According to r²SCAN, rhombohedral BaPtAgIn (R3m) has a real permittivity ε′ at 633 nm of -5.7 and an imaginary part of the dielectric constant at a wavelength of 633 nm of 7.0.